Computed values

(Ga, P) co-doped anatase TiO2 (1 Ga_Ti + 1 P_Ti in 16 f.u.), lowest arrangement found, stress-free, space group P1, the ideal anatase cell's axes a ≤ b
functional: PBEsol on r2SCAN+rVV10 geometries
remark: not checked against measurements
mean Born effective charge of Ti along a: 6.63 e
mean Born effective charge of Ti along b: 5.99 e
mean Born effective charge of Ti along c: 5.37 e
mean Born effective charge of Ga along a: 2.93 e
mean Born effective charge of Ga along b: 4.15 e
mean Born effective charge of Ga along c: 3.92 e

rutile cell of 16 TiO2 formula units with substitution of 1 Al for Ti and 1 Cl for O, lowest arrangement found, stress-free, space group Cm, the ideal rutile cell's axes a ≤ b
functional: PBEsol on r2SCAN+rVV10 geometries
remark: not checked against measurements; the rutile cell can't hold a distortion that may lower it
mean Born effective charge of Ti along a: 5.72 e
mean Born effective charge of Ti along b: 5.72 e
mean Born effective charge of Ti along c: 7.25 e
mean Born effective charge of Al along a: 3.78 e
mean Born effective charge of Al along b: 3.78 e
mean Born effective charge of Al along c: 3.90 e